Ca-W co-doped Pbcn HfO<sub>2</sub> (3.12 cat.% Ca, 3.12 cat.% W), unstressed, disorder represented by a single Hf<sub>30</sub>CaWO<sub>64</sub> quasirandom cell
functional: HSE06 on r2SCAN+rVV10 geometries
remark: not checked against measurements
energy of the highest filled state with respect to the polar Pca2_1 phase's, with the anions as the alignment reference: -0.36 eV
CBO with respect to the polar Pca21 phase, aligned at the anions: 0.29 eV

HfO<sub>2</sub>, tetragonal, S.G. P42/nmc, cation sites 3.12% Mg and 3.12% Mo, unstressed, disorder represented by a single Hf<sub>30</sub>MgMoO<sub>64</sub> quasirandom cell
functional: HSE06 on r2SCAN+rVV10 geometries
remark: not checked against measurements
energy of the highest filled state with respect to the polar Pca2_1 phase's, with the anions as the alignment reference: -0.16 eV
CBO with respect to the polar Pca21 phase, aligned at the anions: 0.41 eV

monoclinic (P21/c) HfO2 with Y on 3.12% of the cation sites and H on 1.56% of the anion sites, stress-free, one quasi-random Hf31YO63H cell
functional: HSE06 on r2SCAN+rVV10 geometries
remark: not checked against measurements
energy of the highest filled state with respect to the polar Pca2_1 phase's, with the anions as the alignment reference: 0.03 eV
CBO with respect to the polar Pca21 phase, aligned at the anions: -0.21 eV

Ba-Nb co-doped Pbcn HfO<sub>2</sub> (6.25 cat.% Ba, 12.5 cat.% Nb), unstressed, disorder represented by a single Hf<sub>26</sub>Nb<sub>4</sub>Ba<sub>2</sub>O<sub>64</sub> quasirandom cell
functional: HSE06 on r2SCAN+rVV10 geometries
remark: not checked against measurements
energy of the highest filled state with respect to the polar Pca2_1 phase's, with the anions as the alignment reference: -0.65 eV
CBO with respect to the polar Pca21 phase, aligned at the anions: 0.06 eV